Calculated properties

According to r2SCAN meta-GGA, SmRhBi in P-62m has a cell volume per atom of 23 Å^3/atom.